Computed values

MgSe2Zn (P-4m2), Au(i) defect, chemically ordered alloy, growth conditions giving the lowest formation energy, Δμ(Au) = 0 eV with respect to elemental Au by r2SCAN+rVV10 with HSE06 band edges (remark: a lower state may be missing; not checked against measurements) -> ΔEf(q = +2) with the Fermi energy at the VBM 0.76 eV, ΔEf(q = +1) with the Fermi energy at the VBM 0.24 eV, ΔEf(q = 0) with the Fermi energy at the VBM 2.65 eV, ΔEf(q = -1) with the Fermi energy at the VBM 4.95 eV, formation energy with the Fermi level at midgap 1.71 eV
isolated slab with 6 metal-atom layers built from bulk antipolar Pbca Hf0.5Zr0.5O2 in the (001) orientation, indexing cell 10.0 × 5.2 × 5.1 Å, Hf–Zr alternating-plane order, bare faces, 2 La-for-Hf and 1 O vacancy per 53 Å² cell, dopants in the surface cation layer by r2SCAN+rVV10 (remark: not checked against measurements) -> energy of solution of lanthanum from hexagonal La2O3, forming monoclinic HfO2 -0.971 eV per La, change in vacuum-level offset upon doping (face nearer the dopants minus far face) -1.40 eV
monoclinic ZrO2 (P21/c), Cl on O's site next to a vacancy of Zr, charge -1, at a 3-fold site of O, C1 symmetry, atom: the defect's Cl, with 1 O and 2 Zr as neighbours by DFT-r2SCAN -> highest local vibrational mode (LVM) frequency with only this atom allowed to move 434 cm-1, single-atom vibrational frequency along the axis of intermediate stiffness with all other atoms frozen 199 cm-1, lowest principal Einstein frequency of the atom with the rest of the lattice held fixed 147 cm-1
perovskite BaZrO3 with 2 substitutional Nb_Zr and 1 V_Ba in 8 formula units, lowest-energy configuration located, stress-free, space-group symmetry R-3m, apc ≤ bpc ≤ cpc, clamped single domain at 0 K by DFT (LDA) (remark: the same calculation in r2SCAN+rVV10 missed its lab check) -> Tr(ε_static)/3 74.4, total (electronic + ionic) dielectric constant along a 74.4, b-axis static dielectric constant 74.4, static εr along c 74.4
bare (10-10) face of AlN, reaction AlCl3(g) → AlCl2* + Cl* (dissociative adsorption; AlCl2 goes to the N atom and Cl to the Al atom) at two top atoms that face each other across a trough (bare Al and bare N), 1.23 nm² supercell by transition-state theory on r2SCAN+rVV10 (remark: this method missed its lab check on barriers) -> log10(k/s⁻¹) from the adsorbed state at 1100 °C 12.0, log10(k/s⁻¹) from the adsorbed state at 1350 °C 12.1, log10(k/s⁻¹) from the adsorbed state at 1600 °C 12.2
HfZrO4 (Pc), Ti on Hf's site next to interstitial H, polar orthorhombic phase, Hf and Zr in alternate (001) planes, charge 0, spin 1/2, about C1 symmetry, nucleus: Zr with 7 O at 2.04 to 2.26 Å, 3.33 Å from the atom with the most spin by r2SCAN on HSE06 geometries (remark: hardly checked against measurements for such a metal; the isotropic part lacks core polarization; in a test radical the isotropic part was over 25% off the all-electron value) -> anisotropic component (A∥ − A_iso)/2 of the ⁹¹Zr hyperfine tensor 0.22 MHz
molybdenum monocarbide (MoC) (P-6m2), Os(Mo) defect, Δμi ≤ 0 and vacancy E_f ≥ 0 as the only bounds on the rich limits, no limits from other compounds by DFT-r2SCAN (remark: not checked against measurements) -> dissolution energy of Os from bulk Os (Mo-rich) 0.82 eV, dissolution energy of Os from bulk Os (C-rich) 0.39 eV
aqueous conversion of [MoO2(C2HO4)2(H2O)] (octahedral, singlet, ligand bound by 3 carboxyl O, protonated at carboxyl O ×2) to [MoO2(C2HO4)2] (octahedral, singlet, ligand bound by 4 carboxyl O, protonated at carboxyl O ×2), balanced by liquid water; ligand, in any protonation state: oxalate by ωB97M-V/SMD//B3LYP-D4 with 12 explicit outer waters and a learned potential's vibrations (remark: not checked against measurements; unsure by about 10 kJ/mol) -> standard Gibbs energy change at 25 °C 2.0 kJ mol⁻¹
pristine GaN(10-10), C atom (bonded to H, O and 2 C) of intact adsorbed iPrOH, coverage = 1.01/nm2 by r2SCAN ΔSCF on r2SCAN+rVV10 geometries (remark: its lab check passed, but had no case like this; at best metastable, as a reacted form is lower) -> C 1s binding energy (referenced to the vacuum level of the adsorbate-free surface, calibrated to one measured line) 291.75 eV
alpha-Al2O3 (R-3c), Tc on Al's site, net spin 2 μB at charge 0 and 1 μB at charge -1 by HISS (remark: this method missed its lab check) -> (0/-) acceptor level above the valence band 6.08 eV, (0/-) acceptor level below the conduction band 3.37 eV
hydroxylated (101) surface of α-cristobalite SiO2 with 4.9 single silanol groups nm⁻², etch step (*NH)3SiF + HF(g) + HF(g) → (*NH)2SiF2 + *NH2 + HF(g) (HF breaking the Si-N back bond, with a second HF as the proton's relay; NH in place of three of the site's O neighbours), 1.63 nm² surface cell by r2SCAN+rVV10 (remark: this method missed its lab check on barriers; a higher saddle may lie on the way; the saddle covers only a later part of the step; the saddle covers only part of the step) -> Ea,rev (from the adsorbed products) 0.38 eV
beta-silicon nitride, (Hf(Si)–C(Si)) defect complex, net charge -2 e by DFT-r2SCAN (remark: such values missed their lab check) -> initial-state N 1s core-level binding energy shift relative to the pristine crystal for an atom 3.2 Å from the defect center -1.33 eV, initial-state Si 2p core-level binding energy shift relative to the pristine crystal for an atom 3.3 Å from the defect center -1.78 eV, initial-state N 1s ΔBE referenced to the defect-free host (1 atom, distance to defect center 3.4 Å, algebraic minimum over 2 nonequivalent sites at that distance) -1.57 eV, N 1s BE shift vs. defect-free bulk in the initial-state approximation (single atom 3.4 Å from the defect centre, higher-valued of 2 environments at this distance) -1.50 eV, initial-state Si 2p ΔBE referenced to the defect-free host (1 atom, distance to defect center 3.5 Å, algebraic minimum over 2 nonequivalent sites at that distance) -1.04 eV, Si 2p BE shift vs. defect-free bulk in the initial-state approximation (single atom 3.5 Å from the defect centre, higher-valued of 2 environments at this distance) -0.86 eV
a-InGaZnO (In:Ga:Zn = 4:1:1), O atom (bonded to 3 In; 2.78 Å from the defect) at an O vacancy holding two H (charge 0; as two H on metals; the missing O was bonded to 4 In; nearest metals In at 2.1 Å, In at 2.2 Å, In at 2.3 Å, In at 2.4 Å and Ga at 3.2 Å) by LAK on r2SCAN geometries (remark: such values missed their lab check; a learned potential made the glass) -> NQCC C_Q for ¹⁷O 5.14 MHz
amorphous In-Zn oxide (In:Zn = 2:1), O atom (neighbours In at 2.08 Å (which has 5 O), In at 2.12 Å (6 O), In at 2.18 Å (6 O)), defect-free, quenched sample 8, 1 eV broadening, energy scale calibrated to ZnO's measured peak by r2SCAN with half a core hole (remark: such values missed their lab check; a learned potential made the glass) -> E_onset (O K-edge, σ = 0.25 Mb) 531.05 eV, O K-edge absorption centroid position in the 528–548 eV window 538.24 eV, photon energy of the 1st of 3 absorption maxima at the oxygen K edge 533.6 eV, energy of the 2nd of 3 peaks in the O K-edge XANES 538.0 eV, energy of the 3rd of 3 absorption maxima at the oxygen K edge 539.8 eV
single Mo adatom on the Al(111) surface alloy with 25 at.% Ti in the outermost layer by RPBE (remark: not checked against measurements; the added element's arrangement is assumed) -> adatom migration barrier for hopping in the most favorable direction 0.752 eV
non-crystalline Ga-Zn oxide of metal composition Ga:Zn = 5:1, Ga atom (with a share of the trapped electrons; neighbours O at 1.84, 1.92 and 1.98 Å; nearest metal Ga at 2.40 Å; 1.66 Å from the defect) at an O vacancy holding one H (charge -1; as H on metal; the missing O was bonded to 3 Ga; nearest metals Ga at 1.6 Å, Ga at 1.7 Å, Ga at 2.1 Å, Ga at 3.2 Å and Ga at 3.6 Å) by HSE06 ΔSCF on r2SCAN geometries (remark: not checked against measurements; a learned potential made the glass; metals trap two of the electrons; without the cell's charged background, about 0.2 eV higher per unit of positive charge) -> Ga 2p XPS binding energy shift vs. the mean over Ga atoms in the defect-free film -0.26 eV
amorphous InGaZnO4, O atom (bonded to 2 In and 2 Ga; 2.93 Å from the defect) at interstitial H (charge -1; as a hydroxyl; nearest metals Ga at 2.6 Å, Ga at 2.7 Å, In at 2.9 Å, Ga at 3.0 Å and Ga at 3.4 Å) by DFT-r2SCAN (remark: such values missed their lab check; a learned potential made the glass; metals trap two of the electrons, and in HSE06 such forms are almost never as stable as charge +1; includes a lasting rearrangement of the glass) -> NQCC C_Q for ¹⁷O -2.00 MHz, EFG asymmetry parameter η 0.44
the gas-phase protolysis BBr2I + HI → BBrI2 + HBr by PBE0-D3(BJ)//ωB97X-D3(BJ) (remark: the same calculation in ωB97M-V missed its lab check on activation energies) -> enthalpy barrier at 298 K with respect to the free reactants on the singlet potential energy surface 68.4 kJ mol⁻¹
unmodified tantalum (110), ordered monolayer of the thiol C12H23F3S (R-SH → RS* + ½ H2, R = 12,12,12-trifluorododecyl), 3.72 × 10¹⁴ molecules/cm², 2 per cell by optB88-vdW on rev-vdW-DF2 geometries (remark: not checked against measurements) -> average reaction energy per adsorbate (uncoated surface and gas as reference, negative = favourable) -4.14 eV
3R-molybdenum disulfide, La(Mo) defect by DFT-HSE06 (remark: may be too deep; less sure for a partly filled d or f shell; a charge may not be stable; not checked against measurements) -> (2-/3-) triple acceptor level below the conduction band 0.24 eV
hydroxylated monoclinic HfO2(001), with 7.6 bridging OH per nm², band of the bend of OH bonded to two Hf (the highest in wavenumber of 3 such; 4 modes per cell), 1.1 nm² cell by DFT-PBEsol (remark: such values missed their lab check in r2SCAN+rVV10) -> harmonic vibrational frequency (intensity-weighted average) 1127 cm-1
reaction Ti(CH3)Cp2* → Ti(CH3)(Cp)* + (Cp)* on Si-terminated C49-TiSi2(021) (axes a < c < b) by harmonic transition-state theory on r2SCAN+rVV10//rev-vdW-DF2 (remark: the same calculation in rev-vdW-DF2 missed its lab check on barriers; DFT didn't follow the whole path) -> log10 of the forward rate constant in s⁻¹ at 200 °C -0.2, log10 of the forward rate constant in s⁻¹ at 300 °C 1.9, log10 of the forward rate constant in s⁻¹ at 400 °C 3.5, log10 of the reverse rate constant in s⁻¹ at 300 °C, per site at unit coverages -2.7
MoOI* → MoO* + I* on the Si-terminated Mo5Si3(110) surface by harmonic transition-state theory on r2SCAN+rVV10//rev-vdW-DF2 (remark: the same calculation in rev-vdW-DF2 missed its lab check on barriers) -> log10 of the forward rate constant in s⁻¹ at 200 °C -5.4, log10 of the forward rate constant in s⁻¹ at 300 °C -2.2, log10 of the forward rate constant in s⁻¹ at 400 °C 0.1, log10 of the reverse rate constant in s⁻¹ at 300 °C, per site at unit coverages 0.8
NH-terminated TiN(111) with NH at every N site of the next layer, reaction N-H* + ZnEt2 → N-ZnEt* + C2H6 (first ligand exchange), 0.93 nm² surface cell by r2SCAN+rVV10 -> Bader partial charge of the reacting hydrogen atom at the transition state 0.38 e, Bader partial charge of the reacting zinc atom at the transition state 0.99 e, Bader partial charge of the reacting carbon atom at the transition state -0.32 e
adsorbed SiH3CH3 on the Mo–Si-terminated t-MoSi2(110) surface (t = tetragonal) by RPBE//rev-vdW-DF2 (remark: the same calculation in rev-vdW-DF2 missed its lab check on binding energies) -> harmonic free energy of adsorption at 10 Pa and 200 °C 0.59 eV, harmonic free energy of adsorption at 10 Pa and 300 °C 0.83 eV, harmonic free energy of adsorption at 10 Pa and 400 °C 1.06 eV
the aqueous cleavage of the Hf-O bond of Hf(OSiH3)2(OH)-OSiH3 (a cluster model of a silicate of Hf) by HF with H3O⁺, 3 further explicit waters, etchant at 1 mol/L, its parts already together, a path on which the metal first binds the new group by ωB97M-V/SMD//B3LYP-D4 (remark: this method missed its lab check; the metal has fewer neighbors than in many solids, so may react far more easily than its film; the metal may hold too few waters; ωB97M-V's barriers on metals are below measured ones; forms with a further bridge, which can be much lower, were left out) -> Gibbs free energy of activation ΔG‡ at 25 °C for the greatest climb from the reactants or any previously reached minimum (whether or not on the path) 29.0 kJ mol⁻¹, base-10 logarithm of the per-bond Eyring rate in s⁻¹ at 25 °C and a pre-associated etchant concentration of 1 mol L⁻¹ 7.7
antiferrodistortive strontium titanate, Ru(Ti) defect, total spin moment of 3 μB in the +1 charge state and 2 μB in the 0 charge state by DFT-HSE06 (remark: the carrier changes its orbital on the way; depends on the cell's size; may include a distortion of the host itself; such barriers missed their lab check, and real ones can be far lower) -> electron capture barrier from Marcus theory (initial charge state +1) 0.09 eV, ΔEb for hole capture, q = 0 (classical, from potential energy curves along the configuration coordinate) 0.32 eV, Marcus barrier for valence-band hole capture by the 0 charge state 0.29 eV
N dangling bond (backed by two Si) with added H near the interface of Si3N4 on the polar faces of GaN, 3.4 Å from the N-face GaN (000-1) interface (interface 2) into the amorphous Si3N4 by DFT-r2SCAN (remark: one site in one model; this method missed its lab check) -> equilibrium N-H bond length, charge state 0 1.029 Å, ωe of the N-H stretch, charge state 0 3163 cm-1, anharmonic ν(N-H), q = 0 2902 cm-1, harmonic N-D stretch wavenumber at charge state 0 2311 cm-1, anharmonic fundamental N–²H stretch wavenumber, charge state 0 2173 cm-1
AlNTi2 (P6_3/mmc), MAX phase, shear on the (10-10) plane in the [-12-10] direction, all other stress components relaxed by DFT-r2SCAN -> shear modulus G at small strain 132 GPa
diffusion of aluminum along a Σ7 (321)[-111] symmetrical tilt grain boundary in face-centered cubic iridium by RPBE (remark: the same calculation in r2SCAN missed its lab check) -> ΔE_seg (reference: most stable solute site in bulk Ir, negative = segregation favored) -0.12 eV
Ca single atom + V_S(top) in free-standing 1T-HfS2 monolayer, landing site when arriving from above by r2SCAN+rVV10 (remark: the spin state depends on the k-mesh) -> Hirshfeld spin population of Ca, N↑ − N↓ 0.03 Bohr magnetons, total spin moment of the cell 2 Bohr magnetons
parallel bilayer of CdI2-type ZnBr2 on SnS2 in AbC AbC stacking, stacking order: bottom → top, anions: uppercase, in-plane lattices: strained to match by rev-vdW-DF2 with spin-orbit coupling (remark: not checked against measurements) -> E_VBM − E_vac(top) at 0.28 of the way from Γ to M -6.852 eV, fraction of the VBM probability density in layer 1 from the bottom 94 %, fraction of the VBM probability density in layer 2 from the bottom 6 %, CBM energy at the M point referenced to the top-surface vacuum level -5.337 eV, proportion of the conduction-band-edge state localised in layer 1 from the bottom 98 %, proportion of the conduction-band-edge state localised in layer 2 from the bottom 2 %